DFT results

Within r2SCAN+rVV10, Hg2AgBSe4 [I-42m] is found to have a D_calc of 7.30 g/cc, a formation energy ΔEcp relative to the most competing phases of 40 meV per atom and a cohesive energy Ec of 2.89 eV per atom. Within r2SCAN meta-GGA, Y2CTe [R-3m] is found to have a D_calc of 5.88 g/cc, a formation energy ΔEcp relative to the most competing phases of 6 meV per atom, a cohesive energy Ec of 5.62 eV per atom and a total density of states (TDOS) at EF of 0.08 per eV per atom. Within r2SCAN meta-GGA, In2Ir4EuGe4 [I-42m] is found to have a D_calc of 11.40 g/cc, a formation energy ΔEcp relative to the most competing phases of -43 meV per atom and a cohesive energy Ec of 5.20 eV per atom. Within r2SCAN meta-GGA, the (02-21) surface of FeCo [R-3m] is found to have a γ_surf of 2.4 J m-2.